- InGaZnO₄ in the amorphous state, O atom (of a hydroxyl; neighbours Ga at 1.87 Å (which has 4 O), In at 2.27 Å (5 O); H at 0.993 Å; 0.99 Å from the defect) at an O vacancy holding two H (charge +2; as one H on metal and a hydroxyl; the missing O was bonded to 3 In and 1 Ga; nearest metals In at 2.1 Å, In at 2.2 Å, Ga at 2.3 Å, In at 2.4 Å and Ga at 3.4 Å): LAK ΔSCF on r²SCAN geometries (remark: a learned potential made the glass; without the cell's charged background, about 0.2 eV higher per unit of positive charge) ΔE_B(O 1s) with respect to the pristine-film O average 1.42 eV